DFT results

According to r²SCAN, a freestanding [001]-oriented nanowire, 0.76 nm in diameter, of Ni2Si (Pnma, No. 62) (30-atom Ni20Si10 repeat unit) has a broken-bond fraction of the ideal bulk-truncated structure (bulk bonds ≤ 2.78 Å) of 30 % and a fraction of atoms with CN < CN_bulk in the ideal bulk-truncated structure of 80 %.
According to r2SCAN+rVV10, the reaction InMe3 → InMe2* + Me* (dissociative adsorption) on Pt(111) clean surface (periodic surface cell, 1.07 nm²) (remark: its electronic state is in doubt) has a ΔZPE of reaction (separated reactants → product) of 0.05 eV.
At the r2SCAN on HSE06 geometries level, a Hf–Zn defect pair (Hf_Ga–Zn_Ga) in β-Ga2O3 (charge +1, spin 1/2, on the Ga site with 4 O at a mean 1.84 Å and the Ga site with 6 O at a mean 2.00 Å, about C1 symmetry, nucleus: Ga with 4 O at 1.81 to 1.90 Å, 1.9 Å from the atom with the most spin) shows a nuclear quadrupole coupling constant (NQCC) of gallium-69 of 25.8 MHz and a net unpaired spin inside the atomic Voronoi polyhedron of -0.005 electrons.
At the r²SCAN level, an O atom (bonded to 3 In and 1 Zn; 3.69 Å from the defect) at two interstitial H from a split H2 (charge 0; as one H on metal and a hydroxyl; the metals nearest to either H are Zn at 1.7 Å, Zn at 1.8 Å, In at 2.7 Å, Zn at 2.7 Å and Zn at 2.7 Å) in amorphous In-Ga-Zn oxide (In:Ga:Zn = 5:1:6) (remark: such values missed their lab check; a learned potential made the glass) shows a nuclear quadrupole coupling constant C_Q of ¹⁷O of 3.10 MHz and an asymmetry η_Q of the quadrupole coupling tensor of 0.72.
At the r2SCAN+rVV10 level, the band of the skeletal bend at CH bonded to two C and Pt (mixed with the skeletal bend at C bonded to three C; the lower in wavenumber of 2 such; 2 modes per cell) at the reacting site after the step Pt(MeCp)Me3 → Pt(MeCp)Me2* + Me* on clean Ir(111) surface (supercell cross-section 1.0 nm²) (remark: not checked against measurements; other bonds also changed, which the equation doesn't show; the product may have lower forms) shows a surface-normal component of the infrared intensity per cell of 1.3 km/mol.
At the r2SCAN+rVV10 level, the reaction O-H* + NiCp2 → O-Ni(C5H5)* + CpH (first ligand exchange) on hydroxylated α-Al2O3(0001), with 15.3 bridging OH per nm² (1.37 nm² cell) shows a bond distance of the new Ni-O bond in the product state of 2.02 Å.
According to HSE06 on r2SCAN geometries, a Zn atom (neighbours O at 1.90, 1.95 and 1.98 Å; nearest metal Ga at 3.02 Å; 2.55 Å from the defect) at interstitial H (charge +1; as a hydroxyl; nearest metals Ga at 2.3 Å, Ga at 2.5 Å, Zn at 2.6 Å, Ga at 2.6 Å and Zn at 3.1 Å) in amorphous Ga-Zn oxide (Ga:Zn = 5:1) (remark: such values missed their lab check; a learned potential made the glass) has a ⁶⁷Zn C_Q of 37.7 MHz and an asymmetry η_Q of the quadrupole coupling tensor of 0.30.
At the PBEsol at r2SCAN's lattice level, a Si–vacancy defect pair (Si_Ga–V_In) in CuAu-type GaInAs2 (In and Ga in alternate (001) planes (the real alloy is mostly random), charge 0, C1 symmetry, local vibrational mode: the 2nd highest of 3) shows an ω_harm (64-site cell, 1 k-point) of 336 cm-1.
At the GGA-PBEsol level, an isolated Au adatom on the bare MgO(100) surface (remark: the same calculation in r2SCAN+rVV10 missed its lab check on barriers) shows a surface migration energy by the hopping mechanism, easiest direction of 0.308 eV.
At the RPBE level, Zn diffusion along the Σ13 (31-40)[0001] symmetric tilt grain boundary in hcp Ru (remark: the same calculation in r2SCAN missed its lab check) shows a ΔE for moving the solute from its most stable bulk Ru site to the segregation site (negative = downhill) of -0.68 eV.
According to PBEsol ΔSCF on r2SCAN+rVV10 geometries, a surface Zn atom (bonded to 4 O; 2.6 Å below the adsorbate-free surface's top heavy atom) beside reacted Zr(NEtMe)4 (turned into C12H33N4Zr (with H from the slab, on Ga and O)) on OH-terminated amorphous InGaZnO4 (6.9 OH nm⁻²) (0.43 nm⁻² coverage) (remark: its lab check passed, but had no case like this; one small patch, and a learned potential made the glass; the surface is metastable, as it has a lower form; its calibration, in a metal, may not carry over; other products may be lower) has a Zn 2p3/2 binding energy (referenced to the vacuum level of the adsorbate-free surface, calibrated to one measured line) of 1025.99 eV.
At the optB88-vdW//rev-vdW-DF2 level, CHCHCCHCHCC* → CHCHCCHCH* + C2* on Al-terminated NiAl(100) (remark: not checked against measurements) shows an energy of reaction with all species adsorbed separately of -0.37 eV.
At the PBEsol on rescaled r2SCAN geometries level, H at an interstitial site (H_i) in NbB2 (P6/mmm, No. 191) (at 1 bar H2, assuming no compound formation) (remark: not checked against measurements; the real crystal is probably full of vacancies, unlike this ideal one) shows a log₁₀ solubility of H (H/host atomic ratio) at 100 °C of -32.4, a log₁₀ solubility of H (H/host atomic ratio) at 400 °C of -19.5 and a log₁₀ solubility of H (H/host atomic ratio) at 800 °C of -13.6.
According to rev-vdW-DF2, atomic H adsorbed on Si-terminated MnP-type RhSi(011) (axes b < a < c) precovered with 12.6 Si per nm² (cell cross-section 1.58 nm^2) (remark: this method missed its lab check on clean surfaces; the search may have missed a lower arrangement of the layer) has a H2(g)-referenced formation energy of -0.35 eV and a change in adsorption energy relative to the clean surface (positive = weaker binding) of -0.06 eV.
According to PBEsol on r2SCAN geometries, the recoil ejection of HfCl from the surface of rearranged form of bare monoclinic HfO2(001), then modified (added HCl: 0.9 per nm²) (outward normal recoil on the HfCl moiety as a whole, bridging ligands shared with neighbours included, surface coordination 5 Hf-O/1 Cl-Hf, Hf 1.97 Å down from the highest atom, 1.06 nm² surface cell, 0 K) (remark: not checked against measurements) has a ΔE for removal of neutral HfCl to infinity (all atoms frozen) of 21.03 eV.
According to rev-vdW-DF2, an adatom of Y on free-standing monolayer 1T-PtSe2 has a lowest-energy charge state for a mid-gap Fermi level of 0.00 e.
At the B3LYP-D4/C-PCM level, the first transition state in the aqueous cleavage of the In-O bond of In(OH)2(H2O)-OSi(OH)3 (a cluster model of a silicate of In) by HF (3 further explicit waters, etchant at 1 mol/L, a path on which the metal first binds the new group; at this point: In-F forms) shows an absolute value of the imaginary frequency of 99 cm-1.
According to r2SCAN with semicore states, the 90 O atoms in gallium zinc oxide (amorphous, 1 Ga per 1 Zn) (pristine structure from quench run 5) (remark: such values missed their lab check; a learned potential made the glass) has an avg. ¹⁷O QCC magnitude (C_Q, all sites) of 4.36 MHz, a mean absolute value of C_Q (e²qQ/h) for ¹⁷O at the 63 sites bound to 3 metal centres of 4.94 MHz and a mean absolute value of C_Q (e²qQ/h) for ¹⁷O at the 27 sites bound to 4 metal centres of 3.01 MHz.
At the PBEsol on HSE06 geometries level, Fe at the Al position (Fe_Al) in AlN (charge +1, spin 2, about C3v symmetry, nucleus: Al with 4 N at 1.89 to 1.90 Å, 4.36 Å from the atom with the most spin, mean of 3 alike) (remark: the isotropic part lacks core polarization) shows an isotropic component of the aluminum-27 hyperfine interaction of 0.08 MHz and a ²⁷Al anisotropic hyperfine constant b (A∥ = a + 2b) of 0.24 MHz.
According to HSE06 ΔSCF, an O atom (bonded to 2 Si at 1.59 to 1.66 Å with an angle of 152°; 3.5 Å from the defect's centre; 0.7 Å into the Si from the interface) at P on Si's site with added H (charge +2; 2.7 Å into the Si from the interface) in a stack of SiO2/Si(001) (remark: atoms' shifts narrowly missed their lab check; one small model of the interface; includes this model's interface dipole) has a ΔBE(O 1s) vs. the interior mean of defect-free amorphous SiO2 of 0.05 eV.
At the RPBE//r2SCAN+rVV10 level, the reaction Ni* + 2 Cl* + 2 HI(g) → NiI2(g) + 2 HCl(g) at the added Ni atom (originally bonded to 4 Cl) on NiCl2(10-14) plus one NiCl2 unit (1.44 nm^2 surface supercell) (remark: r2SCAN+rVV10 missed its lab check on which materials etch; a lower magnetic state may exist; its electronic state is in doubt) shows a ΔE_rxn per atom removed (overall reaction) of -0.34 eV.
At the r2SCAN+rVV10 level, one Ar atom in amorphous-phase Zr2Al2O7 (energetically preferred site in one glass model, centered 1.58 Å from the nearest atom of the unperturbed network, closest approach Ar–O at 2.54 Å, guest at rest) (remark: a learned potential made the glass; bonds of the glass change) shows a highest harmonic frequency of the guest (host atoms fixed) of 250 cm-1, a 2nd highest harmonic vibrational wavenumber of the guest in the rigid glass of 180 cm-1 and a 3rd highest harmonic vibrational wavenumber of the guest in the rigid glass of 140 cm-1.
At the PBE0-D3(BJ)/SMD//B3LYP-D4 with no outer waters level, the ligand exchange [Au(C2H5NO2)(OH)(H2O)2]²⁺ + C2H4NO2⁻ ⇄ [Au(C2H4NO2)2]⁺ + 3 H2O in aqueous medium (ligand, in any protonation state: glycinate) (remark: the same calculation in ωB97M-V/SMD missed its lab check; the method's mean absolute error on like measurements is 10.0 log units) shows a lg K for complex formation at 25 °C of 37.5.
According to RPBE//rev-vdW-DF2, the reaction Mo(NH3)(PF3)* → Mo(NH3)* + PF3* on Mo/N-terminated β-Mo2N(001) (remark: this method puts whole depositions too far uphill) has an energy of reaction with all species adsorbed separately of -0.07 eV.
At the r²SCAN level, an H interstitial near the SiO2/GaN(1-100) interface (2.1 Å into the amorphous SiO2 from interface 1, bonded to 1 O at charge +1, bonded to 1 Ga at charge -1, Fermi level at the VBM of GaN, against H2 molecules) (remark: one site in one model; its depth differs with its charge; not checked against measurements) shows a formation energy of the defect with charge q = -1 of 3.90 eV.
According to r²SCAN, Al at the Y position (Al_Y) in C-type Y2O3 (Y site type: 6 × O at mean 2.28 Å, spin polarization 0 μB at q = 0 and 1 μB at q = -1) (remark: the host also self-traps holes; such values missed their lab check) has an emission linewidth at 0 K for hole capture by the -1 charge state of 0.54 eV.
At the LAK on r2SCAN geometries level, an O atom (bonded to 3 Ga; 2.68 Å from the defect) at an O vacancy with one H 6.8 Å away (charge +1; as H on metal; the missing O was bonded to 2 In, 1 Ga and 1 Zn; the metals nearest to the vacant site are Zn at 1.9 Å, In at 1.9 Å, Ga at 2.3 Å, In at 2.5 Å and In at 3.4 Å) in non-crystalline In–Ga–Zn oxide with [In]:[Ga]:[Zn] = 3:2:1 (remark: such values missed their lab check; a learned potential made the glass; includes a lasting rearrangement of the glass) shows a nuclear quadrupole coupling constant C_Q of ¹⁷O of 5.26 MHz.
According to GGA-PBEsol, the band of the Si-O stretch of OH bonded to Si (mixed with the bend of OH bonded to Si; motion of the slab's own bonds; 6 modes per cell) at the reacting site before the step O-H* + Mo(NtBu)2(NMe2)2 → O-Mo(NtBu)2(NMe2)* + HNMe2 on α-cristobalite SiO2(101) surface with 4.9 single silanol groups per nm² (supercell cross-section 1.6 nm²) (remark: not checked against measurements; rough, from few k-points) has an integrated IR absorption intensity per cell, summed over both in-plane polarisations of 790 km/mol.
At the PBEsol ΔSCF on HSE06 geometries level, a Si atom (bonded to 3 O at 1.62 to 1.65 Å and 1 Si at 2.58 Å; 1.3 Å from the defect's centre; 1.2 Å into the amorphous SiO2 from the interface) at an O vacancy (charge 0; 0.7 Å into the amorphous SiO2 from the interface) in a stack of SiO2 on (001)-oriented Si0.5Ge0.5 strained to match the silicon lattice (remark: atoms' shifts narrowly missed their lab check; one small model of the interface; the alloy is an ordered stand-in; the frozen core made Si's shifts 12% too large in test molecules) shows a Si 2p core-level shift relative to the same atom in the defect-free structure of -0.95 eV, a Si 2p core-level shift in the initial-state approximation, with respect to the same atom in the absence of the defect of 0.01 eV and a final-state contribution to the Si 2p core-level shift relative to the same atom without the defect of -0.96 eV.
According to LAK on r2SCAN geometries, an O atom (bonded to 3 In and 1 Zn; 3.40 Å from the defect) at an O vacancy with one H 3.8 Å away (charge -1; as H on metal; the missing O was bonded to 1 Ga and 2 Zn; the metals nearest to the vacant site are In at 1.6 Å, In at 1.8 Å, Zn at 1.9 Å, Zn at 3.5 Å and In at 3.6 Å) in non-crystalline In–Ga–Zn oxide with [In]:[Ga]:[Zn] = 5:1:3 (remark: such values missed their lab check; a learned potential made the glass; it may ionize in a larger cell; metals trap two of the electrons, and in HSE06 such forms are almost never as stable as charge +1) has a nuclear quadrupole coupling constant C_Q of ¹⁷O of 1.71 MHz.
At the DD-r2SCAN + one-dimensional multiphonon theory with HSE06 coupling level, Pb at the Zn position (Pb_Zn) in zincblende ZnS (F-43m, No. 216) (total magnetization (μB): 0 for q = +2, 1 for q = +1) (remark: other routes probably dominate; such values missed their lab check badly, and real capture can be far faster) shows a hole-capture cross section of the +1 charge state at 300 K, direct multiphonon process of 6.4e-22 cm².
At the GGA-PBEsol level, the perovskite polymorph of BaTiO3 ((111) film, ε_∥ = 0% (biaxial), Cm, pc axes a ≤ b ≤ c) (remark: the same calculation in r2SCAN+rVV10 missed its lab check; functionals give different space groups; the cell is polar, so this may be a frozen ferroelectric's response; r2SCAN+rVV10 missed a lab check of how strain shifts anatase's soft mode) shows a fractional soft-mode contribution to ε_ion along b of 0.29 and a soft-mode fraction of the ionic dielectric constant along c of 0.29.